Computed values

Within DFT-r2SCAN, monoclinic Zn3SnSe2STe (No. 8) is found to have a mean electron effective mass of 0.27 m_e.
MgFeNi2C (P4/mmm) was studied in PBEsol+SOC, where its net magnetic moment equals 0.02 μB/atom.
Within rVV10, monoclinic VNb3O10 (No. 6) (remark: doubtful) is found to have a hole mass (harmonic mean over directions) of 2.350 m_e.
Within HISS, Cu2Ga2Se3S (C2) is found to have a lowest optical phonon at the zone centre (negative if imaginary) of 70.22 cm⁻¹.
cubic AlKCs2Cl6 (No. 225) was studied in optB88-vdW, where its formation energy equals -2.18 eV/atom.
trigonal Zn4CdMgTe6 (No. 156) was studied in optB88-vdW (remark: doubtful: it includes the strain energy of another functional's geometry), where its formation energy equals -0.51 eV/atom.
Cu2AgB (R3m) was studied in r²SCAN+SOC (remark: doubtful), where its mean Fermi velocity equals 5.983 10⁵ m/s.
PbN3Cl (P21/m) (+2.4% uniaxial strain along [001]) was studied in SG4, where its mean electronic relative permittivity equals 5.257 and its long-wavelength refractive index (mean over directions) equals 2.293.
Within DFT-r2SCAN, rhombohedral Ga3Co4Mn (No. 166) is found to have a formation energy of -0.22 eV/atom.
Within DFT-HSE06, trigonal Ta2SrBa3O9 (No. 164) is found to have a lowest optical phonon at the zone centre (negative if imaginary) of -93.45 cm⁻¹.
Within N12, L10 IrNb (biaxial ε_∥ = -1.6%, (110) plane) is found to have a lowest optical phonon at the zone centre (negative if imaginary) of 145.6 cm⁻¹.
Within DFT-PBEsol, orthorhombic sodium tetrachloromercurate (Na2HgCl4) (No. 65) is found to have a bulk modulus of 17 GPa.
orthorhombic rhodium monoboride (RhB) (No. 71) was studied in PBEsol+DMFT, where its largest lasting moment of a d shell in the paramagnet equals 0.051 μB, its largest instantaneous moment of a d shell equals 1.278 μB and its mass enhancement of the quasiparticles equals 1.081.
Within r²SCAN+SOC, YNi2Si2 (I4/mmm) (-2% biaxial strain in the (110) plane) is found to have a density of states within about 0.2 eV of the Fermi level of 0.552 states/eV per atom, an energy relative to the unstrained cell of 9.173 meV/atom and a mean in-plane stress, positive in tension of -4.972 GPa.
trigonal NbHfN2 (No. 164) (m/n superlattice, m = 2, n = 2) was studied in r²SCAN+SOC (remark: doubtful: it includes the strain energy of another functional's geometry), where its formation energy equals -1.63 eV/atom.
orthorhombic InCoIrHf (No. 44) was studied in rev-vdW-DF2, where its density of states within about 0.4 eV of the Fermi level equals 0.470 states/eV per atom, its spin polarisation near the Fermi level equals 25.24 % and its largest spin moment on one atom equals 0.989 μB.